Calculated properties

At the HSE06+D3(BJ) level, C20H8S2 (space group P21/c) (at 3 GPa) shows an average electron effective mass of 2.94 m_0.
According to GLLB-SC, B₇As₃Sb₄ (space group R3, no. 146) (-2.4% (0001) biaxial strain) has an average electron effective mass of 0.32 m_0.
At the HSE06 hybrid DFT level, TlHF₂ (space group P6₃/mmc, no. 194) shows an average electron effective mass of 0.59 m_0.
At the r2SCAN meta-GGA level, monoclinic WO₃ (space group P2₁/c, no. 14) shows an average electron effective mass of 0.41 m_0. When WO3 (P21/c) is measured, the electron mass is 0.9 m_e (298 K, approximate value).
According to r2SCAN meta-GGA, Ge₃AsO₄F₃ (space group R3, no. 146) has an average electron effective mass of 1.46 m_0.
At the AM05 level, CuAg₃Hg₂Si₂S₈ (space group P1, no. 1) (under an applied pressure of 1.5 GPa) shows an average electron effective mass of 0.19 m_0.
According to DFT (PBEsol), ordered BeZnS₀.₅Te₁.₅ (space group Pmm2, no. 25) (under an applied pressure of 1 GPa) has an average electron effective mass of 0.35 m_0.
According to DFT (PBEsol), YAlGeO5 (space group Pbam) (+4.5% biaxial strain in the (010) plane) has an average electron effective mass of 0.42 m_0.
At the r2SCAN meta-GGA level, ordered NaZn₁.₅Cd₂.₅PAs₂ (space group Fmm2, no. 42) shows an average electron effective mass of 0.07 m_0.
According to rVV10, C₁₀H₃₄N₄Na₂O₂₂P₄ (space group P-1, no. 2) (remark: doubtful: the cell isn't fully relaxed) has an average electron effective mass of 4.70 m_0.
According to HSEsol, the Mg-Zr-Co-In compound MgZrCoIn (space group F-43m, no. 216) has an average electron effective mass of 1.01 m_0.
According to DFT (PBEsol), the sodium thallium indium bromide Na₂TlInBr₄ (space group Imma, no. 74) has an average electron effective mass of 0.49 m_0.
At the HSE06 hybrid DFT level, the silver manganese chloride Ag₂MnCl₄ (space group I-4, no. 82) shows an average electron effective mass of 0.41 m_0.
According to r2SCAN meta-GGA, chalcostibite CuSbS₂ (space group Pnma, no. 62) (remark: doubtful) has an average electron effective mass of 0.37 m_0.
According to r2SCAN+D3(BJ), C16H14IN3S2 (space group P1) (at 3 GPa) has an average electron effective mass of 2.82 m_0.
At the r2SCAN meta-GGA level, CaZrN₂O₈ (space group P-3, no. 147) (remark: doubtful: two programs disagree under PBEsol) shows an average electron effective mass of 4.02 m_0.